DFT results

H2O coadsorbed with acac on Mo(321) (acac preadsorbed at 1.8 nm⁻²) (1.67 nm² cell, acac: acetylacetonate) was studied in rev-vdW-DF2 (remark: the layer has a lower arrangement that the search missed), where its sum of net atomic Bader charges over the adsorbate equals 0.02 e, its ΔΦ_ads equals 0.19 eV and its highest harmonic vibrational frequency of the adsorbate equals 3648 cm⁻¹.